Relaxed structures from a DFT study of ZnEt2 adsorbed on amorphous Si3N4 with 4.3 F and 4.3 NH per nm²

They can include metastable forms and reference structures, such as a clean host or a free molecule. Learned potentials proposed many of the starting structures, and made any amorphous part.

A slab (C4F5H28N41Si31Zn), relaxed in r2SCAN+rVV10 with the first 39 atoms held:
110
Lattice="10.7284 0 0 0.5929 10.8538 0 0 0 33" pbc="T T F"
H 2.188 4.547 5
H 5.754 2.33 5.18
H 10.494 4.261 5.169
H 3.997 7.335 5.398
H 6.981 8.052 5.417
H 3.483 2.948 5.589
H 6.258 10.457 5.727
H 5.228 4.859 5.786
Si 1.007 4.577 5.898
H 1.956 8.568 6.009
H 10.335 1.802 6.179
N 3.734 6.919 6.282
Si 5.192 1.868 6.478
N 3.711 2.662 6.536
N 8.811 6.255 6.483
H 2.967 10.382 6.474
N 5.474 0.144 6.553
H 8.732 0.884 6.606
H 11.187 8.916 6.608
N 0.959 6.191 6.706
Si 7.428 7.49 6.714
N 8.138 0.096 6.828
Si 4.791 5.75 6.882
Si 2.231 7.385 6.867
N 10.335 8.554 7.019
N 1.193 3.546 7.276
Si 10.277 6.88 7.401
N 3.258 10.443 7.433
Si 10.619 2.415 7.501
N 6.178 6.616 7.522
Si 6.697 0.455 7.707
N 6.376 2.136 7.84
Si 2.889 3.427 7.774
Si 9.291 9.658 7.783
Si 8.696 4.95 7.914
N 7.897 8.588 7.904
N 9.094 3.269 7.985
N 3.942 4.813 8.137
N 2.371 7.853 8.543
Si 2.267 0.799 8.617
N 0.543 1.137 8.559
Si 3.483 9.263 8.639
Si 7.495 3.033 8.815
N 9.793 5.961 8.792
N 7.27 4.74 8.883
N 3.082 2.271 9.004
N 4.982 8.646 9.035
Si 6.641 8.918 9.04
Si 6.42 6.2 9.211
N 7.108 10.532 9.348
N 9.648 10.513 9.313
Si 3.926 5.095 9.825
N 3.425 10.568 9.81
Si 10.53 0.254 9.893
Si 1.957 7.073 10.112
N 7.057 7.579 10.073
N 5.006 6.296 10.227
N 2.3 5.341 10.291
N 7.788 2.447 10.417
Si 10.016 5.753 10.459
Si 8.432 10.327 10.517
Si 3.662 2.461 10.628
N 4.66 3.8 10.627
Si 4.689 7.943 10.642
N 0.961 9.679 10.625
N 11.097 7.055 10.745
N 10.495 4.108 10.819
N 3.027 8 11.147
N 4.749 1.271 11.218
Si 9.426 2.743 11.229
N 10.488 1.362 11.252
Si 1.424 4.245 11.346
Si 4.374 10.708 11.269
Si 10.638 8.567 11.444
N 8.956 8.859 11.374
Si 6.468 1.745 11.479
H 4.982 4.109 11.539
N 8.706 6.023 11.537
Si 7.92 7.513 11.511
N 2.219 2.717 11.581
N 5.271 9.273 11.625
N 7.385 0.386 11.89
Si 2.13 9.362 11.867
Si 1.274 1.401 12.212
H 8.639 5.408 12.337
N 2.928 10.846 12.315
H 5.496 9.122 12.601
F 6.319 2.783 12.686
F 8.98 3.047 12.727
H 3.866 5.474 12.721
F 1.356 4.925 12.791
F 7.045 7.576 12.846
H 7.969 10.758 12.776
N 0.86 8.786 12.884
H 5.465 5.537 13.437
H 0.966 8.103 13.62
F 0.793 1.788 13.667
C 4.406 5.365 13.666
H 5.064 0.49 13.82
H 4.027 7.458 14.204
Zn 4.204 3.55 14.335
C 3.901 6.451 14.622
H 2.837 6.325 14.836
C 5.101 0.781 14.874
H 3.035 1.419 14.969
H 6.111 1.153 15.067
C 4.026 1.825 15.192
H 5.567 10.72 15.462
H 4.429 6.437 15.578
H 4.025 2.023 16.271

A slab (C4F5H28N41Si31Zn), relaxed in r2SCAN+rVV10 with the first 39 atoms held:
110
Lattice="10.7284 0 0 0.5929 10.8538 0 0 0 33" pbc="T T F"
H 2.188 4.547 5
H 5.754 2.33 5.18
H 10.494 4.261 5.169
H 3.997 7.335 5.398
H 6.981 8.052 5.417
H 3.483 2.948 5.589
H 6.258 10.457 5.727
H 5.228 4.859 5.786
Si 1.007 4.577 5.898
H 1.956 8.568 6.009
H 10.335 1.802 6.179
N 3.734 6.919 6.282
Si 5.192 1.868 6.478
N 3.711 2.662 6.536
N 8.811 6.255 6.483
H 2.967 10.382 6.474
N 5.474 0.144 6.553
H 8.732 0.884 6.606
H 11.187 8.916 6.608
N 0.959 6.191 6.706
Si 7.428 7.49 6.714
N 8.138 0.096 6.828
Si 4.791 5.75 6.882
Si 2.231 7.385 6.867
N 10.335 8.554 7.019
N 1.193 3.546 7.276
Si 10.277 6.88 7.401
N 3.258 10.443 7.433
Si 10.619 2.415 7.501
N 6.178 6.616 7.522
Si 6.697 0.455 7.707
N 6.376 2.136 7.84
Si 2.889 3.427 7.774
Si 9.291 9.658 7.783
Si 8.696 4.95 7.914
N 7.897 8.588 7.904
N 9.094 3.269 7.985
N 3.942 4.813 8.137
N 2.371 7.853 8.543
Si 2.268 0.8 8.617
N 0.544 1.139 8.561
Si 3.482 9.263 8.637
Si 7.494 3.033 8.817
N 9.793 5.963 8.793
N 7.269 4.739 8.882
N 3.088 2.27 9.002
N 4.98 8.644 9.031
Si 6.64 8.917 9.038
Si 6.419 6.199 9.211
N 7.106 10.531 9.347
N 9.645 10.513 9.313
Si 3.926 5.094 9.827
N 3.425 10.566 9.809
Si 10.527 0.252 9.892
Si 1.953 7.075 10.112
N 7.056 7.579 10.07
N 5.004 6.296 10.23
N 2.297 5.342 10.284
N 7.785 2.451 10.42
Si 10.011 5.754 10.461
Si 8.428 10.325 10.517
Si 3.663 2.458 10.63
N 4.65 3.806 10.647
Si 4.687 7.945 10.638
N 0.962 9.673 10.613
N 10.49 4.106 10.817
N 11.096 7.052 10.755
N 3.025 7.998 11.15
N 4.749 1.269 11.219
Si 9.42 2.741 11.232
N 10.48 1.357 11.255
Si 1.422 4.233 11.319
Si 4.374 10.71 11.266
Si 10.636 8.57 11.447
N 8.954 8.857 11.375
Si 6.466 1.749 11.488
N 8.696 6.016 11.532
Si 7.918 7.51 11.509
N 2.207 2.709 11.561
H 4.946 4.107 11.573
N 5.268 9.273 11.62
N 7.377 0.381 11.886
Si 2.128 9.369 11.861
Si 1.27 1.399 12.209
H 8.648 5.419 12.348
N 2.929 10.848 12.313
H 5.516 9.124 12.59
F 6.317 2.764 12.703
F 8.984 3.046 12.732
F 1.362 4.917 12.773
F 7.033 7.571 12.838
H 8.009 10.771 12.781
N 0.857 8.81 12.88
H 4.444 5.845 12.95
H 4.081 4.259 13.616
F 0.804 1.794 13.667
H 0.938 8.177 13.663
C 4.287 5.303 13.893
H 10.281 6.531 13.997
H 6.424 4.959 14.242
Zn 2.634 5.959 14.666
C 5.55 5.372 14.756
H 10.342 5.08 14.968
C 10.429 6.168 15.018
H 5.795 6.399 15.034
H 9.591 6.537 15.618
C 1.055 6.601 15.595
H 5.431 4.806 15.683
H 1.09 7.692 15.708
H 1.145 6.223 16.621

A slab (C4F5H28N41Si31Zn), relaxed in r2SCAN+rVV10 with the first 39 atoms held:
110
Lattice="10.7284 0 0 0.5929 10.8538 0 0 0 33" pbc="T T F"
H 2.188 4.547 5
H 5.754 2.33 5.18
H 10.494 4.261 5.169
H 3.997 7.335 5.398
H 6.981 8.052 5.417
H 3.483 2.948 5.589
H 6.258 10.457 5.727
H 5.228 4.859 5.786
Si 1.007 4.577 5.898
H 1.956 8.568 6.009
H 10.335 1.802 6.179
N 3.734 6.919 6.282
Si 5.192 1.868 6.478
N 3.711 2.662 6.536
N 8.811 6.255 6.483
H 2.967 10.382 6.474
N 5.474 0.144 6.553
H 8.732 0.884 6.606
H 11.187 8.916 6.608
N 0.959 6.191 6.706
Si 7.428 7.49 6.714
N 8.138 0.096 6.828
Si 4.791 5.75 6.882
Si 2.231 7.385 6.867
N 10.335 8.554 7.019
N 1.193 3.546 7.276
Si 10.277 6.88 7.401
N 3.258 10.443 7.433
Si 10.619 2.415 7.501
N 6.178 6.616 7.522
Si 6.697 0.455 7.707
N 6.376 2.136 7.84
Si 2.889 3.427 7.774
Si 9.291 9.658 7.783
Si 8.696 4.95 7.914
N 7.897 8.588 7.904
N 9.094 3.269 7.985
N 3.942 4.813 8.137
N 2.371 7.853 8.543
Si 2.265 0.797 8.619
N 0.54 1.137 8.564
Si 3.484 9.262 8.637
Si 7.494 3.034 8.818
N 9.793 5.96 8.792
N 7.269 4.742 8.881
N 3.083 2.269 9.002
N 4.981 8.639 9.027
Si 6.639 8.92 9.037
Si 6.422 6.201 9.212
N 7.106 10.533 9.347
N 9.645 10.501 9.317
Si 3.928 5.094 9.827
N 3.42 10.562 9.811
Si 10.52 0.256 9.898
Si 1.96 7.064 10.103
N 7.053 7.585 10.077
N 5.011 6.29 10.238
N 2.298 5.336 10.277
N 7.784 2.461 10.422
Si 10.014 5.753 10.46
Si 8.424 10.313 10.524
Si 3.655 2.458 10.63
N 4.646 3.802 10.643
Si 4.697 7.942 10.637
N 11.102 7.05 10.741
N 0.952 9.69 10.655
N 10.494 4.112 10.832
N 3.03 7.991 11.135
N 4.74 1.269 11.215
Si 9.416 2.75 11.232
N 10.473 1.363 11.258
Si 1.427 4.247 11.344
Si 4.371 10.708 11.271
Si 10.642 8.554 11.445
N 8.966 8.85 11.381
Si 6.458 1.74 11.483
N 8.706 6.022 11.537
Si 7.92 7.512 11.516
N 2.204 2.712 11.565
H 4.99 4.088 11.553
N 5.26 9.274 11.618
N 7.321 0.345 11.878
Si 2.144 9.347 11.861
Si 1.27 1.402 12.203
H 8.631 5.403 12.333
N 2.916 10.844 12.313
H 5.577 9.146 12.571
F 6.315 2.762 12.694
F 8.975 3.035 12.735
H 7.599 0.05 12.807
F 1.402 4.946 12.779
F 7.029 7.562 12.839
N 0.895 8.706 12.895
H 1.087 7.883 13.456
H 9.291 0.257 13.597
F 0.807 1.78 13.671
H 3.497 8.711 14.089
H 9.035 9.857 14.498
C 9.701 10.725 14.607
H 7.516 1.324 15.058
H 2.725 7.525 15.136
C 3.266 8.477 15.136
Zn 0.736 10.073 15.091
C 8.465 0.958 15.468
H 9.121 1.827 15.557
H 4.229 8.289 15.622
C 2.479 9.601 15.812
H 3.078 10.52 15.802
H 8.26 0.601 16.48
H 2.346 9.356 16.872
